Relaxed structures from a DFT study of the reaction SiH2(g) + H* → SiH3* (insertion in a surface bond) at a surface Si atom on H-covered 4H-SiC(0001)

They can include metastable forms and reference structures, such as a clean host or a free molecule. Learned potentials proposed many of the starting structures, and made any amorphous part.

A slab (C48H26Si49), relaxed in r2SCAN+rVV10 with the first 36 atoms held:
123
Lattice="10.6518 0 0 -5.3259 9.2247 0 0 0 25" pbc="T T F"
H 1.775 0 6
H 7.101 0 6
H -0.888 1.538 6
H 4.438 1.538 6
H 1.775 3.075 6
H 7.101 3.075 6
H -0.888 4.612 6
H 4.438 4.612 6
H -3.551 6.15 6
H 1.775 6.15 6
H -0.888 7.687 6
H 4.438 7.687 6
C 1.775 0 7.08
C 7.101 0 7.08
C -0.888 1.538 7.08
C 4.438 1.538 7.08
C 1.775 3.075 7.08
C 7.101 3.075 7.08
C -0.888 4.612 7.08
C 4.438 4.612 7.08
C -3.551 6.15 7.08
C 1.775 6.15 7.08
C -0.888 7.687 7.08
C 4.438 7.687 7.08
Si 3.551 0 7.707
Si 8.877 0 7.707
Si 0.888 1.538 7.707
Si 6.213 1.538 7.707
Si -1.775 3.075 7.707
Si 3.551 3.075 7.707
Si 0.888 4.612 7.707
Si 6.213 4.612 7.707
Si -1.775 6.15 7.707
Si 3.551 6.15 7.707
Si -4.438 7.687 7.707
Si 0.888 7.687 7.707
C 3.55 0.001 9.589
C 8.877 0 9.589
C 0.888 1.538 9.59
C 6.213 1.538 9.588
C -1.775 3.075 9.589
C 3.55 3.075 9.59
C 0.888 4.612 9.59
C 6.213 4.612 9.588
C -1.775 6.15 9.588
C 3.55 6.149 9.589
C -4.438 7.688 9.589
C 0.887 7.687 9.588
Si 0.001 0.001 10.223
Si 5.326 0 10.221
Si 2.662 1.538 10.225
Si 7.989 1.538 10.221
Si 0.001 3.075 10.225
Si 5.325 3.075 10.223
Si -2.663 4.612 10.221
Si 2.662 4.612 10.225
Si 0.001 6.149 10.223
Si 5.326 6.15 10.221
Si -2.663 7.687 10.221
Si 2.663 7.687 10.221
C 0.001 0.002 12.114
C 5.326 0 12.11
C 2.662 1.539 12.117
C 7.989 1.538 12.11
C 0.001 3.075 12.117
C 5.324 3.075 12.114
C -2.663 4.613 12.11
C 2.662 4.611 12.116
C 0.001 6.148 12.114
C 5.326 6.15 12.11
C -2.663 7.688 12.11
C 2.663 7.687 12.11
Si 3.551 0 12.737
Si 8.876 0 12.736
Si 0.889 1.54 12.749
Si 6.214 1.538 12.736
Si -1.776 3.075 12.737
Si 3.548 3.075 12.749
Si 0.889 4.61 12.749
Si 6.214 4.613 12.737
Si -1.776 6.15 12.736
Si 3.551 6.15 12.737
Si -4.439 7.687 12.736
Si 0.887 7.688 12.737
C 3.551 -0.001 14.62
C 0.887 1.537 14.64
C 6.216 1.537 14.62
C 3.551 3.075 14.64
C 8.875 3.075 14.62
C 0.887 4.613 14.64
C 6.216 4.613 14.62
C -1.777 6.152 14.62
C 3.551 6.151 14.62
C 0.887 7.69 14.62
C 6.213 7.685 14.62
C 3.549 9.223 14.62
Si 7.101 0 15.239
Si 4.443 1.533 15.24
Si 9.757 1.536 15.24
Si 7.101 3.075 15.239
Si -0.895 4.615 15.24
Si 4.444 4.618 15.24
Si -3.551 6.15 15.239
Si 1.777 6.157 15.24
Si -0.888 7.687 15.239
Si 4.438 7.688 15.239
Si -3.549 9.218 15.24
Si 1.775 3.075 15.301
H 7.102 0 16.731
H 4.457 1.508 16.73
H 9.729 1.536 16.73
H 7.099 3.076 16.73
H -0.923 4.614 16.73
H 4.458 4.643 16.73
H -3.551 6.15 16.73
H 1.792 6.181 16.73
H -0.886 7.686 16.73
H 4.439 7.689 16.73
H -3.534 9.193 16.73
Si 1.776 3.075 17.693
H 1.091 1.868 18.217
H 3.164 3.084 18.215
H 1.075 4.271 18.217

A slab (C48H26Si49), relaxed in r2SCAN+rVV10 with the first 36 atoms held:
123
Lattice="10.6518 0 0 -5.3259 9.2247 0 0 0 25" pbc="T T F"
H 1.775 0 6
H 7.101 0 6
H -0.888 1.538 6
H 4.438 1.538 6
H 1.775 3.075 6
H 7.101 3.075 6
H -0.888 4.612 6
H 4.438 4.612 6
H -3.551 6.15 6
H 1.775 6.15 6
H -0.888 7.687 6
H 4.438 7.687 6
C 1.775 0 7.08
C 7.101 0 7.08
C -0.888 1.538 7.08
C 4.438 1.538 7.08
C 1.775 3.075 7.08
C 7.101 3.075 7.08
C -0.888 4.612 7.08
C 4.438 4.612 7.08
C -3.551 6.15 7.08
C 1.775 6.15 7.08
C -0.888 7.687 7.08
C 4.438 7.687 7.08
Si 3.551 0 7.707
Si 8.877 0 7.707
Si 0.888 1.538 7.707
Si 6.213 1.538 7.707
Si -1.775 3.075 7.707
Si 3.551 3.075 7.707
Si 0.888 4.612 7.707
Si 6.213 4.612 7.707
Si -1.775 6.15 7.707
Si 3.551 6.15 7.707
Si -4.438 7.687 7.707
Si 0.888 7.687 7.707
C 3.55 0.001 9.589
C 8.877 0 9.589
C 0.888 1.538 9.59
C 6.213 1.538 9.588
C -1.774 3.075 9.589
C 3.55 3.075 9.59
C 0.888 4.612 9.59
C 6.213 4.612 9.588
C -1.775 6.15 9.588
C 3.55 6.149 9.589
C -4.439 7.688 9.589
C 0.887 7.687 9.588
Si 0.001 0.001 10.223
Si 5.326 0 10.221
Si 2.663 1.538 10.225
Si 7.989 1.538 10.221
Si 0.001 3.075 10.225
Si 5.324 3.075 10.223
Si -2.663 4.612 10.221
Si 2.662 4.612 10.225
Si 0.001 6.149 10.223
Si 5.325 6.15 10.221
Si -2.663 7.688 10.221
Si 2.663 7.687 10.221
C 0.001 0.002 12.113
C 5.325 0.001 12.11
C 2.662 1.539 12.117
C 7.989 1.538 12.11
C 0.001 3.075 12.117
C 5.324 3.075 12.113
C -2.662 4.612 12.11
C 2.662 4.611 12.117
C 0.001 6.148 12.113
C 5.325 6.149 12.109
C -2.663 7.688 12.109
C 2.663 7.687 12.11
Si 3.55 0 12.74
Si 8.876 -0.001 12.736
Si 0.889 1.54 12.749
Si 6.214 1.538 12.736
Si -1.775 3.075 12.739
Si 3.548 3.075 12.749
Si 0.889 4.61 12.749
Si 6.214 4.612 12.735
Si 3.55 6.15 12.739
Si -1.776 6.151 12.735
Si 0.887 7.688 12.736
Si 6.213 7.687 12.735
C 3.55 0.001 14.625
C 0.887 1.537 14.64
C 6.217 1.537 14.618
C -1.775 3.075 14.625
C 3.552 3.076 14.64
C 0.887 4.614 14.64
C 6.218 4.612 14.616
C 3.55 6.15 14.625
C -1.777 6.154 14.617
C 0.886 7.691 14.618
C 6.212 7.684 14.616
C 3.549 9.222 14.618
Si 7.101 0 15.237
Si 4.446 1.535 15.241
Si 9.758 1.532 15.241
Si 7.101 3.075 15.239
Si -0.895 4.619 15.241
Si 4.448 4.616 15.241
Si -3.551 6.15 15.236
Si 1.773 6.158 15.241
Si -0.888 7.687 15.239
Si 4.438 7.688 15.239
Si -3.553 9.215 15.241
Si 1.775 3.075 15.3
H 7.101 0 16.729
H 4.475 1.525 16.73
H 9.735 1.512 16.731
H 7.095 3.076 16.73
H -0.922 4.641 16.729
H 4.481 4.628 16.729
H -3.551 6.15 16.727
H 1.768 6.188 16.731
H -0.885 7.682 16.73
H 4.442 7.693 16.73
H -3.558 9.181 16.729
Si 1.776 3.075 17.689
H 2.431 1.854 18.215
H 0.392 3.12 18.216
H 2.507 4.253 18.214
